Simulation summary

Crystal, Space group, Functional, Remark, Magnetic moment [μB/atom]
n = 3 Ruddlesden–Popper Ti₃Sr₄O₁₀, -, r2SCAN+U+rVV10, -, 0.00
Fe₃Mn₅, "Cmmm, orthorhombic", DFT-r2SCAN, -, 1.10
Ga2VO4, P4122, r2SCAN+U+rVV10, -, 0.00
FeTi₅Sb₂, "I4/mcm, tetragonal", DFT-r2SCAN, the magnetic order is undecided, 0.31
Al₂SrS₄, "Cccm, orthorhombic", DFT-r2SCAN, -, 0.00
wurtz-kesterite ZnAg₂SiS₄, -, DFT-r2SCAN, -, 0.00
AgAl3As2Se2, P-4m2, DFT-r2SCAN, -, 0.00
LaNb7O12, P21/c, DFT-r2SCAN, -, 0.00
InKO₂, "R3̄m, rhombohedral", DFT-r2SCAN, -, 0.00
FeSrC, "P4/nmm, tetragonal", r2SCAN+rVV10, -, 0.00
CaWO4, I41/a, r2SCAN+U, -, 0.00
Be2SnSiP4, I-4, DFT-HSE06, -, 0.00
VTi₂O₄, "Imma, orthorhombic", HSEsol, -, 0.00
ThMnSi2, Cmcm, DFT-r2SCAN, -, 0.00
MoUO₅, "Pcca, orthorhombic", r2SCAN+U, -, 0.00
Ti₂Fe₄O₉, "Cc, monoclinic", r2SCAN+U, -, 0.00
CdSc₃N, "Pm3̄m, cubic", DFT-r2SCAN, -, 0.00
Nb₂HfC₃, "P3̄m1, trigonal", DFT-r2SCAN, -, 0.00
CeSrKSbO₆, "F4̄3m, cubic", DFT-r2SCAN, -, 0.00
VCu₂RbS₄, "Ama2, orthorhombic", DFT-r2SCAN, -, 0.00
K₂NaH₂IO₆·4H₂O, "P1̄, triclinic", DFT-r2SCAN, -, 0.00
Ni₅Ba₆O₁₅, "R32, rhombohedral", r2SCAN+U, the magnetic order is undecided, 0.08
OsSr₂H₆, "Fm3̄m, cubic", DFT-r2SCAN, -, 0.00
SnAuY₂, "Amm2, orthorhombic", DFT-r2SCAN, -, 0.00